First-principles data

Q: What does r²SCAN+rVV10 on rev-vdW-DF2 geometries give for an ordered monolayer of the carboxylic acid C13H23F3O2 (R-COOH → RCOO* + ½ H2, R = 12,12,12-trifluorododecyl) on pristine Ni(111) (areal density 3.85 nm⁻², 1-molecule supercell) (remark: not checked against measurements; uncertain by about 0.2 μB)?
A: The change in the ferromagnetic slab's spin moment on coating is 0.2 μB per molecule.